Compound & Case & Theory & Remark & Result \\
\hline
reaction Ru(hfac)2(CO)2* → Ru(hfac)(CO)2* + hfac* on Ru(0001) precovered with 5.0 O per nm² & 1.59 nm² cell, hfac: hexafluoroacetylacetonate & harmonic transition-state theory on RPBE//rev-vdW-DF2 & the barrier may be too high, as the path starts above the reactants' lowest state; DFT didn't follow the whole path; may be too fast, as any rise to the separated fragments isn't counted; the reactant is unbound in this method, so this means little & log10 of the forward rate constant in s⁻¹ (200 °C) 3.1; log10 of the forward rate constant in s⁻¹ (300 °C) 4.9; log10 of the forward rate constant in s⁻¹ (400 °C) 6.2 \\
splitting of surface-bound BH into adsorbed boron and hydrogen atoms on Rh(100) & - & harmonic transition-state theory on RPBE//rev-vdW-DF2 & the saddle is mainly another motion than the bond's breaking & log10 of the forward rate constant in s⁻¹ (200 °C) 12.7; log10 of the forward rate constant in s⁻¹ (300 °C) 12.7; log10 of the forward rate constant in s⁻¹ (400 °C) 12.7; log10 of the backward rate constant in s⁻¹ (300 °C, per site at unit coverages) 10.0 \\
the reaction CH3C(CH)N* → CH3CN* + CH* on Ni/Si-terminated NiSi(010) (axes b < a < c) & - & harmonic transition-state theory on r²SCAN+rVV10//rev-vdW-DF2 & the same calculation in rev-vdW-DF2 missed its lab check on barriers; the barrier may be too low, as DFT didn't follow the whole path & log10 of the forward rate constant in s⁻¹ (200 °C) -0.5; log10 of the forward rate constant in s⁻¹ (300 °C) 1.9; log10 of the forward rate constant in s⁻¹ (400 °C) 3.6; log10 of the backward rate constant in s⁻¹ (300 °C, per site at unit coverages) 0.2 \\
reaction vtms* → Si(CH3)2(CHCH2)* + CH3* on Al/Cu-terminated θ-CuAl2(101) & vtms: vinyltrimethylsilane, SiC5H12 & harmonic transition-state theory on optB88-vdW//rev-vdW-DF2 & the same calculation in rev-vdW-DF2 missed its lab check on barriers & log10 of the forward rate constant in s⁻¹ (200 °C) -3.2; log10 of the forward rate constant in s⁻¹ (300 °C) -0.3; log10 of the forward rate constant in s⁻¹ (400 °C) 1.7; log10 of the backward rate constant in s⁻¹ (300 °C, per site at unit coverages) 1.3; log10 of the reaction probability per collision from the gas (300 °C) -10.0 \\